Simulation summary

We ran PET-OMAD-S (machine-learned potential) on Mg2InVO6 (Cc) and found that its bulk modulus B is 101 GPa. We ran PET-OMat-S (machine-learned potential) on ScBi2FeO6 (R3) (remark: not the ground state) and found that its bulk modulus B is 103 GPa. We ran SevenNet-0 (machine-learned potential) on cubic perovskite BaTiO3 and found that its bulk modulus B is 160 GPa. When it is measured, the bulk modulus is 200 GPa (cubic perovskite). We ran DFT-r2SCAN on ScGaO3 (Pm-3m) and found that its bulk modulus B is 121 GPa.